Formula, Space group, System, Theory, Result
HfZr2N3, "P21/m, #11", -, r²SCAN, Debye temperature (elastic) 592.8 K
A15 V3Au, -, "Ti(Au) defect, site fraction 1/8", r²SCAN, substitution energy -0.17 eV
Sc3GaO, "P63/mmc, #194", "(10-10) slab, 5.3 Å slab", HSE06, WF 3.95 eV
TiWCu, "P4/nmm, #129", "(100) slab, 6.3 Å slab", r²SCAN, electronic density of states near the Fermi level (within about 0.2 eV) 0.914 states/eV per atom